formula & space group & case & functional & remark & result \\
\hline
ZnSnBi2 & R3m & neutral Bi vacancy (next to 3 Sn and 1 Zn), 28-atom cell & GGA-PBE & - & density of states within about 0.4 eV of the Fermi level 0.388 states/eV per atom \\
ordered In$_{1.5}$Al$_{0.5}$O$_{3}$ & R3 & - & HSE06@PBE & - & computed widest gap near the Fermi level 3.316 eV; computed gap between filled and empty levels 3.316 eV \\
phenacite-type Ge$_{3}$N$_{4}$ & - & point defect Bi$_{\mathrm{Ge}}$, 1 in 12 & PBE0 & doubtful: a missing or small moment may come from starting with too little spin, or none & computed widest gap near the Fermi level 1.619 eV; net spin moment of the cell 0.000 μB; largest spin moment on one atom 0.000 μB \\
ordered NiGe$_{0.5}$Si$_{0.5}$(010) surface & Pmc2$_{1}$ & 5.6 Å film & GGA-PBEsol & - & mean distance to the nearest neighbour 2.262 Å; distance between the film's outermost nuclei 4.178 Å; shortest distance between two atoms 2.220 Å \\
Mo$_{3}$RbTe$_{3}$(0001) surface & P6$_{3}$/m & 9.1 Å film & GGA-PBE & - & ionization potential 4.26 eV \\
ReMoSe$_{2}$S$_{2}$ & - & 2D sheet & DFT-LDA & - & density of states within about 0.4 eV of the Fermi level 0.393 states/eV per atom \\
HfNi5 & F-43m & Au substituting for Ni (16-fold site), 1 in 20 & SCAN & doubtful & density of states within about 0.4 eV of the Fermi level 0.892 states/eV per atom \\
Ni$_{3}$MgK$_{4}$F$_{12}$ & Im$\bar{3}$m & - & PET-OMat-S+D3(BJ) (machine-learned potential) & not the ground state & shear modulus (Hill average) 42.93 GPa; Young's modulus (Hill average) 108.8 GPa; highest zone-centre vibration of the computed cell 507.2 cm⁻¹; energy of mixing from KNiF3 and KMgF3 in the Pm-3m structure -0.942 meV/atom; Poisson's ratio (Hill average) 0.268; longitudinal speed of sound in a polycrystal 6.047 km/s \\
NiPtFe$_{2}$(010) surface & C2/m & 4.0 Å film & GGA-PBE & - & surface energy 2.03 J/m² \\
VTaC$_{2}$(110) surface & P4/mmm & 4.3 Å film & GGA-PBEsol & - & work function 3.63 eV \\
alpha-PdBi$_{2}$(010) surface & - & 6.4 Å film & GGA-PBEsol & - & work function 4.20 eV \\
GeSiN$_{2}$O(010) surface & Cc & 8.5 Å film & SevenNet-l3i5 (machine-learned potential) & - & surface energy 1.84 J/m² \\